Calculated properties

Compound & Case & Method & Remark & Result \\
\hline
hydroxylated monoclinic ZrO2(-111), with 4.5 bridging OH per nm², carrying the product of Ru(acac)2(CO)2 → Ru(acac)(CO)2* + acac* & reaction Ru(acac)(CO)2* + H2 → RuH(CO)2* + Hacac, 1.33 nm² cell & rev-vdW-DF2//r²SCAN+rVV10 & not checked against measurements; a higher saddle may lie on the way; the precursor's own reaction is doubtful & activation barrier relative to the adsorbed state 1.35 eV; transition-state energy relative to the separated reactants 1.26 eV \\
Si(100)-(2×1), with one NH2 and one H on each dimer, and every NH2 on the same side of the row & reaction Si-H* + Hf(MeCp)2Me(OMe) → Si-Hf(MeCp)2(OMe)* + CH4 (Hf(MeCp)2Me(OMe) = methoxo(methyl)bis(methylcyclopentadienyl)hafnium), 1.18 nm² cell & rev-vdW-DF2//r²SCAN+rVV10 & r2SCAN+rVV10 missed its lab check on barriers; crowded by its periodic images & activation barrier relative to the adsorbed state 1.51 eV \\
TiN(111), with a full layer of O in the places of the next N, and H on one O in three, carrying the product of O-H* + CoCp(CO)2 → O-Co(CO)2* + CpH & reaction Co(CO)2* + H2 → Co(CO)(H2)* + CO, 0.93 nm² cell & RPBE//r²SCAN+rVV10 & not checked against measurements; includes a rearrangement of the surface; the precursor's own reaction is doubtful & activation barrier relative to the adsorbed state 1.30 eV \\
amorphous WO3 with 4.1 OH per nm² (a model of tungsten's native oxide), carrying the product of O-H* + Ru(EtCp)(NC4H4) → O-Ru(EtCp)* + pyrrole & reaction Ru(EtCp)* + H2 → RuH* + EtCpH, simulation cell cross-section 1.46 nm² & optB88-vdW//r²SCAN+rVV10 & not checked against measurements; a lower path may exist; includes a rearrangement of the surface; one patch of a glass that a learned potential made; the reference surface relaxed to a lower form & activation barrier relative to the adsorbed state 1.34 eV \\
bare Cu(111) surface & reaction Ru(PhEt)(Et-chd) → RuC8H12* + C8H10* (Ru(PhEt)(Et-chd) = (1-ethyl-1,4-cyclohexadiene)(ethylbenzene)ruthenium), simulation cell cross-section 1.48 nm² & RPBE//r²SCAN+rVV10 & r2SCAN+rVV10 missed its lab check on barriers; an approximate top, which may be no true saddle & activation barrier relative to the adsorbed state 1.30 eV; transition-state energy relative to the separated reactants 1.98 eV \\
HfO$_2$ (amorphous, 6.7 surface F per nm²) & reaction MoO2Cl2 → MoO2Cl* + Cl* (with one of the surface's O pulled off it and onto the Mo in the product's settled form), simulation cell cross-section 1.19 nm² & r²SCAN+rVV10 & this method missed its lab check on barriers; includes a rearrangement of the surface; one patch of a glass that a learned potential made; the slab has a lower form & activation barrier relative to the adsorbed state 0.57 eV \\
bare Co(0001) surface & reaction C2H3O2* + H2 → AcOH + H* at a full inhibitor layer of acetic acid (bound by AcOH → C2H3O2* + ½ H2; 6.8 per nm²), simulation cell cross-section 1.47 nm² & RPBE//r²SCAN+rVV10 & r2SCAN+rVV10 missed its lab check on layers' densities and losses; includes a rearrangement of the surface & activation barrier relative to the adsorbed state 0.22 eV \\
amorphous Si$_3$N$_4$, surface groups: 4.3 NH$_2$/nm² + 4.3 NH/nm² & reaction [C2H4S2]H* + Ru(EtCp)2 → [C2H4S2]Ru(EtCp)* + EtCpH (Ru(EtCp)2 = bis(ethylcyclopentadienyl)ruthenium) at a full inhibitor layer of 1,2-ethanedithiol (bound by ethanedithiol + NH2* → C2H5S2* + NH3; 3.4 per nm²), simulation cell cross-section 1.16 nm² & r²SCAN+rVV10 & not checked against measurements; crowded by its periodic images; its edge-sharing tetrahedra may be unusually reactive; one patch of a glass that a learned potential made; the reference layer relaxed to a lower form; the slab has a lower form & activation barrier relative to the adsorbed state 1.69 eV \\
bare Mo(110) surface & reaction C3H8N* + H2 → NMe3 + H* at a full inhibitor layer of trimethylamine (bound by NMe3 → C3H8N* + ½ H2; 3.3 per nm²), simulation cell cross-section 1.54 nm² & r²SCAN+rVV10 & this method missed its lab check on layers' densities and losses; the saddle may be that of another motion & activation barrier relative to the adsorbed state 0.22 eV; transition-state energy relative to the separated reactants 0.11 eV; greatest barrier out of a local minimum on the reaction path 1.65 eV \\
bare Ru(10$\bar{1}$0) surface & reaction Hf(NMe2)4 → Hf(NMe2)3* + NMe2* (Hf(NMe2)4 = tetrakis(dimethylamido)hafnium), simulation cell cross-section 0.92 nm² & r²SCAN+rVV10 & this method missed its lab check on barriers; crowded by its periodic images; its electronic state is in doubt; r2SCAN+rVV10's magnetism here may be an artefact & activation barrier relative to the adsorbed state 0.63 eV \\
bare C54-phase TiSi$_2$(001) & reaction C2H5O* + H2O → EtOH + OH* at a full inhibitor layer of ethanol (bound by EtOH → C2H5O* + H*; 5.1 per nm²), simulation cell cross-section 1.57 nm² & r²SCAN+rVV10 & this method missed its lab check on layers' densities and losses; a barrierless path may exist; the reference surface relaxed to a lower form; the saddle may be that of another motion; the slab has a lower form; the surface rearranged as it relaxed & activation barrier relative to the adsorbed state 0.17 eV; transition-state energy relative to the separated reactants -0.30 eV \\
bare W(110) surface & reaction MoCl5 → MoCl5* (between the inhibitors) at a full inhibitor layer of butanethiol (bound by BuSH → C4H9S* + ½ H2; 6.1 per nm²), less one molecule per cell,, simulation cell cross-section 1.48 nm² & r²SCAN+rVV10 & not checked against measurements; the adsorbed precursor is ionized, so this holds only at about one per cell; the inhibitors move aside, over an unknown barrier; the reference layer relaxed to a lower form; the top may be a constrained point on the way into the layer & activation barrier relative to the adsorbed state 0.56 eV \\